## hexagonal pentatitanium trisilicide
r2SCANh results
formation energy: -0.82 eV atom⁻¹
measured: formation enthalpy = -580 kJ/mol (298 K)

## monoclinic V<sub>2</sub>Te<sub>2</sub>O<sub>9</sub> (space group P2<sub>1</sub>/c), chlorine incorporated on the oxygen sublattice, site 4e, (x, y, z) = (0.19, 0.64, 0.95), μ limit with the lowest defect E<sub>form</sub>
r2SCAN with HSE06 band edges results
remark: further charges may be stable
formation energy (E<sub>F</sub> = E<sub>g</sub>/2): 0.76 eV

## trigonal Sr<sub>3</sub>Mn<sub>2</sub>ScO<sub>9</sub> (space group P-3m1)
r2SCAN results
Curie–Weiss temperature: -67 K

## orthorhombic ZrWCr (space group Imma)
r2SCAN results
remark: The state that began with all its spins parallel has lost its moments, and lies 49 meV per spin above this order in r2SCAN, which is far less than parallel spins do in the model. So its spins don't follow the model, and none of these values can be relied on
AFM–PM transition temperature T<sub>N</sub>: 383 K

## tetragonal manganese disilicide (space group P4/mmm)
r2SCAN+SOC results
orbital magnetic moment of manganese with spins along the a axis: 0.035 Bohr magnetons

## Zr2PtCu (space group Amm2)
r2SCAN results
average volume per atom: 18.4 Å^3/atom

## tetragonal Ca<sub>5</sub>Pt<sub>4</sub>Au (space group P4/mmm), 197Au Mössbauer spectrum
r2SCAN results
gold quadrupole splitting Δ: -0.06 mm/s
electric field gradient (EFG) V<sub>zz</sub> at gold nuclei: -0.53 ×10²¹ V/m²
gold electric field gradient (EFG) asymmetry parameter: 0.00

## tetragonal CoRh<sub>2</sub>Ir (space group I-4m2)
r2SCAN results
size of the Ir NMR quadrupolar coupling C<sub>Q</sub>: 47.8 MHz
highest Ir NQR frequency: 23.9 MHz

## rhombohedral NpNCl (space group R-3m)
r2SCAN+rVV10 results
J<sub>s</sub>: 0.59 T

## hexagonal CaZnGe (space group P-6m2), holes
r2SCAN+SOC results
remark: The undoped crystal's own electrons and holes change the coefficient by 10 μV/K or more up to 10²¹ per cm³ at 300 K, up to 10²¹ at 600 K and up to 10²¹ at 900 K, and the second set's often at heavier doping and lower temperature too. Those values, of which some even have their sign reversed, hang on the overlap, and on giving electrons and holes the same relaxation time. r2SCAN can close a real gap. HSE06 gives these bands no gap
largest ratio of power factor to scattering time at 300 K: 0.23 ×10¹⁰ W/(m K² s)
largest ratio of power factor to scattering time at 600 K: 1.2 ×10¹⁰ W/(m K² s)

## monoclinic Na<sub>3</sub>BP<sub>2</sub> (space group P2<sub>1</sub>/c), boron self-interstitial, optimal growth conditions for forming the defect
r2SCAN with HSE06 band edges results
remark: further charges may be stable
formation energy (E<sub>F</sub> = E<sub>g</sub>/2): 2.51 eV

## pyrochlore yttrium dititanate (space group Fd-3m), geometry: r2SCAN
G₀W₀@HSE06 results
theoretical band gap: 4.95 eV

## ZnS (space group P3m1), holes
HSE06+SOC results
thermopower S with 1e+18 carriers/cm³ at 300 K: 542 uV/K
thermopower S with 1e+19 carriers/cm³ at 300 K: 346 uV/K
thermopower S with 1e+20 carriers/cm³ at 300 K: 172 uV/K
thermopower S with 1e+21 carriers/cm³ at 300 K: 61 uV/K

## BaCuSb (space group P63/mmc), neutral Sb vacancy, Sb-rich
r2SCAN+rVV10 results
remark: ends as Cu on Sb's site beside a vacancy of Cu
change in net magnetisation: 0.0 Bohr magnetons

## tetragonal BaZnPF (space group P4/nmm)
GW (G₀W₀@r2SCAN) results
theoretical band gap: 1.59 eV

## rhombohedral Bi<sub>2</sub>Se<sub>2</sub>S (space group R-3m), holes
r2SCAN+SOC results
remark: The undoped crystal's own electrons and holes change the coefficient by 10 μV/K or more up to 10¹⁸ per cm³ at 300 K, up to 10¹⁹ at 600 K and up to 10²⁰ at 900 K, and the second set's often at heavier doping and lower temperature too. Those values, of which some even have their sign reversed, hang on the gap, and on giving electrons and holes the same relaxation time. r2SCAN usually makes a gap too narrow. HSE06 gives these bands a gap of 0.13 eV
thermopower S with 1e+18 carriers/cm³ at 600 K: -10 uV/K

## orthorhombic Ba<sub>2</sub>Ge (space group Pnma), gallium incorporated on the germanium sublattice
HSE06 results
acceptor level (−1/0) above E<sub>v</sub>: 0.25 eV
acceptor level (−1/0) below E<sub>c</sub>: 0.07 eV

## tetragonal V<sub>7</sub>Si (space group I4/mmm)
r2SCAN results
electric field gradient (EFG) V<sub>zz</sub> at silicon nuclei: 0.44 ×10²¹ V/m²
silicon electric field gradient (EFG) asymmetry parameter: 0.00

## tetragonal ThFe<sub>2</sub>Ge<sub>2</sub> (space group I4/mmm)
r2SCAN+SOC results
magnetocrystalline anisotropy energy per unit volume: 1.11 MJ/m³
magnetocrystalline energy: 0.31 meV per magnetic atom

## LaAuAl2 (space group Cmcm)
r2SCAN results
electric field gradient (EFG) V<sub>zz</sub> at gold nuclei: 6.98 ×10²¹ V/m²
gold electric field gradient (EFG) asymmetry parameter: 0.94

## monoclinic TaVO<sub>5</sub> (space group P2<sub>1</sub>/c), hydrogen interstitial
DD-RSH-CAM results
remark: further charges may be stable
donor level (0/+1) above E<sub>v</sub>: 3.32 eV
donor level (0/+1) below E<sub>c</sub>: 1.81 eV

## orthorhombic AgPdRhO<sub>4</sub> (space group Imma), holes
HSE06+SOC results
thermopower S with 1e+18 carriers/cm³ at 600 K: 778 uV/K
thermopower S with 1e+19 carriers/cm³ at 600 K: 580 uV/K
thermopower S with 1e+20 carriers/cm³ at 600 K: 382 uV/K
thermopower S with 1e+21 carriers/cm³ at 600 K: 193 uV/K

## amorphous Ge<sub>33.33</sub>O<sub>66.67</sub>, carbon incorporated on the oxygen site
HSE06 results
remark: this method missed its lab check; a learned potential made the glass
standard deviation over sites of the vertical charge transition level above the VBM, charge +1 to +2: 0.43 eV
standard deviation over sites of the vertical charge transition level above the VBM, charge -1 to 0: 0.92 eV
standard deviation over sites of the vertical charge transition level above the VBM, charge -2 to -1: 0.40 eV

## tetragonal V<sub>4</sub>CrMn<sub>5</sub> (space group P4/mmm)
r2SCAN results
remark: may be wrong, to judge by measurements
Curie point T<sub>c</sub>: 2860 K
T<sub>MF</sub>: 3770 K
Curie–Weiss temperature: -6360 K
magnon bandwidth: 902 meV
spin wave stiffness parameter D<sub>sw</sub>: 15100 meV Å²
exchange constant A: 69 pJ/m